With harmonic transition-state theory on rev-vdW-DF2, we obtain for the cleavage of one F atom from adsorbed TiNF to form TiN* and F* on the N/Ti termination of TiN(100) (remark: this method missed its lab check on barriers) a log10 of the forward rate coefficient in s⁻¹ at 200 °C of -5.7, a log10 of the forward rate coefficient in s⁻¹ at 300 °C of -2.5, a log10 of the forward rate coefficient in s⁻¹ at 400 °C of -0.3 and a log10 kb (s⁻¹ per site, unit coverages) at 300 °C of 6.0.
With harmonic transition-state theory on r2SCAN+rVV10//rev-vdW-DF2, we obtain for the reaction ZnF* + H* → Zn* + HF* on Ir(111) (remark: the same calculation in rev-vdW-DF2 missed its lab check on barriers; the saddle is only one stage's, and another may be higher; DFT didn't follow the whole path) a log10 of the site-normalized forward rate constant in s⁻¹ at unit coverages, 200 °C of 2.3, a log10 of the site-normalized forward rate constant in s⁻¹ at unit coverages, 300 °C of 4.4, a log10 of the site-normalized forward rate constant in s⁻¹ at unit coverages, 400 °C of 5.9 and a log10 kb (s⁻¹ per site, unit coverages) at 300 °C of 13.1.
With harmonic transition-state theory on optB88-vdW//rev-vdW-DF2, we obtain for cyclo[C(C(CH3)2)CHCHC(CH3)(O)CHCH]_ad + O_ad → cyclo[C(C(CH2)(CH3))CHCHC(CH3)(O)CHCH]_ad + OH_ad on the (10-11) surface of Ru (remark: the same calculation in rev-vdW-DF2 missed its lab check on barriers) a log10 of the site-normalized forward rate constant in s⁻¹ at unit coverages, 200 °C of 0.3, a log10 of the site-normalized forward rate constant in s⁻¹ at unit coverages, 300 °C of 2.5, a log10 of the site-normalized forward rate constant in s⁻¹ at unit coverages, 400 °C of 4.1 and a log10 kb (s⁻¹ per site, unit coverages) at 300 °C of 3.2.
With harmonic transition-state theory on r2SCAN+rVV10//rev-vdW-DF2, we obtain for the reaction Ru(tmm)* → Ru(CH2C(CH)CH2)* + H* on Ru/Si-terminated CsCl-type RuSi(110) (tmm: trimethylenemethane) (remark: the same calculation in rev-vdW-DF2 missed its lab check on barriers) a log10 of the forward rate coefficient in s⁻¹ at 200 °C of 2.3, a log10 of the forward rate coefficient in s⁻¹ at 300 °C of 4.1, a log10 of the forward rate coefficient in s⁻¹ at 400 °C of 5.4 and a log10 kb (s⁻¹ per site, unit coverages) at 300 °C of 5.7.
Calculations on the reaction SiH2OC(CH3)(CHC(CH3)(O))* → acac* + SiH2* on Si-terminated NiSi2(111) (acac: acetylacetonate) with harmonic transition-state theory on rev-vdW-DF2 (remark: this method missed its lab check on barriers) yield a log10 of the forward rate coefficient in s⁻¹ at 200 °C of 3.0, a log10 of the forward rate coefficient in s⁻¹ at 300 °C of 5.1, a log10 of the forward rate coefficient in s⁻¹ at 400 °C of 6.5 and a log10 kb (s⁻¹ per site, unit coverages) at 300 °C of 8.4.
With harmonic transition-state theory on optB88-vdW//rev-vdW-DF2, we obtain for WHBr* → WBr* + H* on W(110) (remark: the same calculation in rev-vdW-DF2 missed its lab check on barriers) a log10 of the forward rate coefficient in s⁻¹ at 200 °C of 7.1, a log10 of the forward rate coefficient in s⁻¹ at 300 °C of 8.2, a log10 of the forward rate coefficient in s⁻¹ at 400 °C of 9.0 and a log10 kb (s⁻¹ per site, unit coverages) at 300 °C of 9.7.
With harmonic transition-state theory on RPBE//rev-vdW-DF2, we obtain for CHOH* → HCO* + H* on Pt(111) a log10 of the forward rate coefficient in s⁻¹ at 200 °C of 11.9, a log10 of the forward rate coefficient in s⁻¹ at 300 °C of 12.2, a log10 of the forward rate coefficient in s⁻¹ at 400 °C of 12.4 and a log10 kb (s⁻¹ per site, unit coverages) at 300 °C of 8.1.
Calculations on the reaction Nb(N(CH3)2)2* → Nb(CH3NCH2)(N(CH3)2)* + H* on Si-terminated NbSi2(10-12) with harmonic transition-state theory on r2SCAN+rVV10//rev-vdW-DF2 (remark: the same calculation in rev-vdW-DF2 missed its lab check on barriers) yield a log10 of the forward rate coefficient in s⁻¹ at 200 °C of 3.1, a log10 of the forward rate coefficient in s⁻¹ at 300 °C of 5.0, a log10 of the forward rate coefficient in s⁻¹ at 400 °C of 6.3 and a log10 kb (s⁻¹ per site, unit coverages) at 300 °C of 2.5.
Calculations on the reaction Al(CH3)(Cp)* → Al(Cp)* + CH3* on Al/Co-terminated CoAl(110) with harmonic transition-state theory on rev-vdW-DF2 (remark: this method missed its lab check on barriers) yield a log10 of the forward rate coefficient in s⁻¹ at 200 °C of 1.1, a log10 of the forward rate coefficient in s⁻¹ at 300 °C of 2.9, a log10 of the forward rate coefficient in s⁻¹ at 400 °C of 4.2 and a log10 kb (s⁻¹ per site, unit coverages) at 300 °C of 4.6.
With harmonic transition-state theory on optB88-vdW//rev-vdW-DF2, we obtain for CH2CO* → CH2C* + O* on Rh(211) (remark: the same calculation in rev-vdW-DF2 missed its lab check on barriers) a log10 of the forward rate coefficient in s⁻¹ at 200 °C of 7.0, a log10 of the forward rate coefficient in s⁻¹ at 300 °C of 8.1, a log10 of the forward rate coefficient in s⁻¹ at 400 °C of 8.8, a log10 kb (s⁻¹ per site, unit coverages) at 300 °C of 5.0 and a log10 of the reaction probability per incident gas molecule at 300 °C of 0.0.
With harmonic transition-state theory on RPBE//rev-vdW-DF2, we obtain for the reaction CH2CCH2* → CH2CCH* + H* on Al/Rh-terminated RhAl(110) a log10 of the forward rate coefficient in s⁻¹ at 200 °C of 6.6, a log10 of the forward rate coefficient in s⁻¹ at 300 °C of 7.9, a log10 of the forward rate coefficient in s⁻¹ at 400 °C of 8.7, a log10 kb (s⁻¹ per site, unit coverages) at 300 °C of 4.4 and a log10 of the reaction probability per incident gas molecule at 300 °C of -4.6.
With harmonic transition-state theory on rev-vdW-DF2, we obtain for splitting of CHNH* into co-products CH* and NH* on the (110) face of molybdenum (remark: this method missed its lab check on barriers) a log10 of the forward rate coefficient in s⁻¹ at 200 °C of 6.4, a log10 of the forward rate coefficient in s⁻¹ at 300 °C of 7.5, a log10 of the forward rate coefficient in s⁻¹ at 400 °C of 8.4 and a log10 kb (s⁻¹ per site, unit coverages) at 300 °C of -3.0.
With harmonic transition-state theory on optB88-vdW//rev-vdW-DF2, we obtain for the surface step Si2H6* + Cl* → SiH3SiH2* + HCl* on the Co/Si-terminated (100) face of CoSi (remark: the same calculation in rev-vdW-DF2 missed its lab check on barriers) a log10 of the site-normalized forward rate constant in s⁻¹ at unit coverages, 200 °C of 4.8, a log10 of the site-normalized forward rate constant in s⁻¹ at unit coverages, 300 °C of 6.2, a log10 of the site-normalized forward rate constant in s⁻¹ at unit coverages, 400 °C of 7.2 and a log10 kb (s⁻¹ per site, unit coverages) at 300 °C of 10.6.
With harmonic transition-state theory on rev-vdW-DF2, we obtain for CHCHCHCHCH(ads) → CHCHCH(ads) + C2H2(ads) on RhSi(011) with Si termination, MnP structure type, axes b < a < c (remark: this method missed its lab check on barriers) a log10 of the forward rate coefficient in s⁻¹ at 200 °C of 0.7, a log10 of the forward rate coefficient in s⁻¹ at 300 °C of 3.0, a log10 of the forward rate coefficient in s⁻¹ at 400 °C of 4.5 and a log10 kb (s⁻¹ per site, unit coverages) at 300 °C of 1.5.
With harmonic transition-state theory on RPBE//rev-vdW-DF2, we obtain for CH3CHCH2(ads) → CH3CHCH(ads) + H(ads) on Al-terminated θ-phase CuAl2(001) a log10 of the forward rate coefficient in s⁻¹ at 200 °C of -1.3, a log10 of the forward rate coefficient in s⁻¹ at 300 °C of 1.2, a log10 of the forward rate coefficient in s⁻¹ at 400 °C of 3.0, a log10 kb (s⁻¹ per site, unit coverages) at 300 °C of 1.5 and a log10 of the reaction probability per incident gas molecule at 300 °C of -12.7.
Calculations on I scission step SiIOC(CH3)(CHC(CH3)(O))* → SiOC(CH3)(CHC(CH3)(O))* + I* on the Ni/Si termination of NiSi(111) with harmonic transition-state theory on RPBE//rev-vdW-DF2 yield a log10 of the forward rate coefficient in s⁻¹ at 200 °C of 7.3, a log10 of the forward rate coefficient in s⁻¹ at 300 °C of 8.3 and a log10 of the forward rate coefficient in s⁻¹ at 400 °C of 8.9.
Calculations on the reaction Ti(CH3CH(CH2)CH3)(CH3)Cl2* → Ti(CH3C(CH2)CH3)(CH3)Cl2* + H* on Al-terminated γ-TiAl(110) with harmonic transition-state theory on rev-vdW-DF2 (remark: this method missed its lab check on barriers; further bonds break past the saddle) yield a log10 of the forward rate coefficient in s⁻¹ at 200 °C of 4.9, a log10 of the forward rate coefficient in s⁻¹ at 300 °C of 6.4, a log10 of the forward rate coefficient in s⁻¹ at 400 °C of 7.4 and a log10 kb (s⁻¹ per site, unit coverages) at 300 °C of 6.7.
With harmonic transition-state theory on r2SCAN+rVV10//rev-vdW-DF2, we obtain for decomposition of adsorbed CNH2 to adsorbed NH2 and adsorbed atomic carbon on Al/Sc-terminated Al3Sc(111) (remark: the same calculation in rev-vdW-DF2 missed its lab check on barriers) a log10 of the forward rate coefficient in s⁻¹ at 200 °C of 1.4, a log10 of the forward rate coefficient in s⁻¹ at 300 °C of 3.6 and a log10 of the forward rate coefficient in s⁻¹ at 400 °C of 5.2.
Calculations on dissociation of adsorbed Al(C2H5)3F into Al(C2H5)3* and F* on Al-terminated RuAl(100) with harmonic transition-state theory on RPBE//rev-vdW-DF2 (remark: only an estimate, as no saddle converged) yield a log10 of the forward rate coefficient in s⁻¹ at 200 °C of 0.2, a log10 of the forward rate coefficient in s⁻¹ at 300 °C of 2.0, a log10 of the forward rate coefficient in s⁻¹ at 400 °C of 3.2 and a log10 kb (s⁻¹ per site, unit coverages) at 300 °C of 5.8.
With harmonic transition-state theory on optB88-vdW//rev-vdW-DF2, we obtain for the reaction Ni(CO)4* + O* → Ni(CO)3* + CO2* on Ni(111) (remark: the same calculation in rev-vdW-DF2 missed its lab check on barriers; the barrier may be far too high, as the path may not begin at the reactant's lowest pose; only an estimate, as no saddle converged; a reactant or product has no intact minimum) a log10 of the site-normalized forward rate constant in s⁻¹ at unit coverages, 200 °C of 2.1, a log10 of the site-normalized forward rate constant in s⁻¹ at unit coverages, 300 °C of 3.9 and a log10 of the site-normalized forward rate constant in s⁻¹ at unit coverages, 400 °C of 5.2.
Calculations on the reaction SiHCl3* → SiHCl2* + Cl* on Si-terminated PtSi(011) (axes b < a < c) with harmonic transition-state theory on r2SCAN+rVV10//rev-vdW-DF2 (remark: the same calculation in rev-vdW-DF2 missed its lab check on barriers; the saddle is mainly another motion than the bond's breaking) yield a log10 of the forward rate coefficient in s⁻¹ at 200 °C of 7.1, a log10 of the forward rate coefficient in s⁻¹ at 300 °C of 8.0, a log10 of the forward rate coefficient in s⁻¹ at 400 °C of 8.7, a log10 kb (s⁻¹ per site, unit coverages) at 300 °C of -6.0 and a log10 of the reaction probability per incident gas molecule at 300 °C of -4.6.
Calculations on the dissociation of adsorbed Ti(C6H6)2 into adsorbed Ti(C6H6) and C6H6 on the Al-terminated Al3Ti(110) surface with harmonic transition-state theory on optB88-vdW//rev-vdW-DF2 (remark: the same calculation in rev-vdW-DF2 missed its lab check on barriers; DFT didn't follow the whole path) yield a log10 of the forward rate coefficient in s⁻¹ at 200 °C of 4.2, a log10 of the forward rate coefficient in s⁻¹ at 300 °C of 5.8, a log10 of the forward rate coefficient in s⁻¹ at 400 °C of 6.9, a log10 kb (s⁻¹ per site, unit coverages) at 300 °C of -5.4 and a log10 of the reaction probability per incident gas molecule at 300 °C of -3.9.
Calculations on the reaction AlH3(N(CH3)3)* → AlH2(N(CH3)3)* + H* on Al/Ni-terminated NiAl(110) precovered with 1.8 (Cp) per nm² (supercell area of 1.64 nm²) with harmonic transition-state theory on RPBE//rev-vdW-DF2 (remark: may be too fast, as any rise to the separated fragments isn't counted) yield a log10 of the forward rate coefficient in s⁻¹ at 200 °C of 11.8, a log10 of the forward rate coefficient in s⁻¹ at 300 °C of 12.0, a log10 of the forward rate coefficient in s⁻¹ at 400 °C of 12.2 and a log10 γ (reaction probability per gas-phase collision with the surface, no blocking by the layer, 300 °C) of 0.0.
Calculations on SiF3CH3* dissociation to CH3* and SiF3* on the silicon-terminated (021) surface of C49-phase TiSi2 (a < c < b setting) with harmonic transition-state theory on r2SCAN+rVV10//rev-vdW-DF2 (remark: the same calculation in rev-vdW-DF2 missed its lab check on barriers) yield a log10 of the forward rate coefficient in s⁻¹ at 200 °C of -8.6, a log10 of the forward rate coefficient in s⁻¹ at 300 °C of -5.1, a log10 of the forward rate coefficient in s⁻¹ at 400 °C of -2.6, a log10 kb (s⁻¹ per site, unit coverages) at 300 °C of -10.7 and a log10 of the reaction probability per incident gas molecule at 300 °C of -18.2.
With harmonic transition-state theory on RPBE//rev-vdW-DF2, we obtain for the decomposition of adsorbed SiHF3 to adsorbed SiHF2 and adsorbed F on the silicon-terminated (10-11) face of hexagonal MoSi2 a log10 of the forward rate coefficient in s⁻¹ at 200 °C of -1.4, a log10 of the forward rate coefficient in s⁻¹ at 300 °C of 0.8, a log10 of the forward rate coefficient in s⁻¹ at 400 °C of 2.4 and a log10 of the reaction probability per incident gas molecule at 300 °C of -15.2.
With harmonic transition-state theory on RPBE//rev-vdW-DF2, we obtain for the surface reaction CH2C* → CHC* + H* on the Si-terminated IrSi(011) surface (axes b < a < c) a log10 of the forward rate coefficient in s⁻¹ at 200 °C of 1.1, a log10 of the forward rate coefficient in s⁻¹ at 300 °C of 3.2, a log10 of the forward rate coefficient in s⁻¹ at 400 °C of 4.7 and a log10 kb (s⁻¹ per site, unit coverages) at 300 °C of 7.0.
Calculations on the reaction SiIOCH(CH2N(CH3)2)(CH3)* → SiOCH(CH2N(CH3)2)(CH3)* + I* on Ni-terminated δ-Ni2Si(100) (axes b < a < c) with harmonic transition-state theory on optB88-vdW//rev-vdW-DF2 (remark: the same calculation in rev-vdW-DF2 missed its lab check on barriers; the saddle is mainly another motion than the bond's breaking) yield a log10 of the forward rate coefficient in s⁻¹ at 200 °C of 10.9, a log10 of the forward rate coefficient in s⁻¹ at 300 °C of 11.2, a log10 of the forward rate coefficient in s⁻¹ at 400 °C of 11.4 and a log10 kb (s⁻¹ per site, unit coverages) at 300 °C of 7.9.
Calculations on the reaction SiFN(CH3)2* → N(CH3)2* + SiF* on Si-terminated TaSi2(10-12) with harmonic transition-state theory on r2SCAN+rVV10//rev-vdW-DF2 (remark: the same calculation in rev-vdW-DF2 missed its lab check on barriers) yield a log10 of the forward rate coefficient in s⁻¹ at 200 °C of 8.9, a log10 of the forward rate coefficient in s⁻¹ at 300 °C of 9.7, a log10 of the forward rate coefficient in s⁻¹ at 400 °C of 10.2 and a log10 kb (s⁻¹ per site, unit coverages) at 300 °C of 7.7.
With harmonic transition-state theory on r2SCAN+rVV10//rev-vdW-DF2, we obtain for the reaction of adsorbed MoF6 with adsorbed Si to form adsorbed MoF5 and adsorbed SiF on the Si-terminated (110) facet of Mo5Si3 (remark: the same calculation in rev-vdW-DF2 missed its lab check on barriers; the saddle is only one stage's, and another may be higher; DFT didn't follow the whole path) a log10 of the site-normalized forward rate constant in s⁻¹ at unit coverages, 200 °C of 2.8, a log10 of the site-normalized forward rate constant in s⁻¹ at unit coverages, 300 °C of 4.7, a log10 of the site-normalized forward rate constant in s⁻¹ at unit coverages, 400 °C of 6.0 and a log10 kb (s⁻¹ per site, unit coverages) at 300 °C of -8.6.
Calculations on the dissociation of adsorbed Ta(CH3)Br4 into adsorbed TaBr4 and CH3 on the Al-terminated Al3Ta(110) surface with harmonic transition-state theory on RPBE//rev-vdW-DF2 yield a log10 of the forward rate coefficient in s⁻¹ at 200 °C of 8.6, a log10 of the forward rate coefficient in s⁻¹ at 300 °C of 9.3, a log10 of the forward rate coefficient in s⁻¹ at 400 °C of 9.7 and a log10 kb (s⁻¹ per site, unit coverages) at 300 °C of -0.5.
With harmonic transition-state theory on rev-vdW-DF2, we obtain for the reaction SiH4* → SiH3* + H* on Si-terminated ZrSi2(021) (axes c < a < b) (remark: this method missed its lab check on barriers; DFT didn't follow the whole path) a log10 of the forward rate coefficient in s⁻¹ at 200 °C of 10.3, a log10 of the forward rate coefficient in s⁻¹ at 300 °C of 10.5, a log10 of the forward rate coefficient in s⁻¹ at 400 °C of 10.7, a log10 kb (s⁻¹ per site, unit coverages) at 300 °C of -0.4 and a log10 of the reaction probability per incident gas molecule at 300 °C of -1.6.
With harmonic transition-state theory on r2SCAN+rVV10//rev-vdW-DF2, we obtain for the dissociation of adsorbed SiFN(CH3)2 into adsorbed N(CH3)2 and SiF on the Si-terminated CoSi2(111) surface (remark: the same calculation in rev-vdW-DF2 missed its lab check on barriers) a log10 of the forward rate coefficient in s⁻¹ at 200 °C of 8.6, a log10 of the forward rate coefficient in s⁻¹ at 300 °C of 9.4, a log10 of the forward rate coefficient in s⁻¹ at 400 °C of 9.9 and a log10 kb (s⁻¹ per site, unit coverages) at 300 °C of 8.1.